Simulation summary

Within PET-OMat-S (machine-learned potential), rhombohedral ZrFeNi3Pd (No. 160) (remark: doubtful: the cell and its end members may not have kept one structure) is found to have an energy of mixing ΔE_mix (reference states: ZrFeNi4 and ZrFePd4, both in space group F-43m) of 6.809 meV per atom.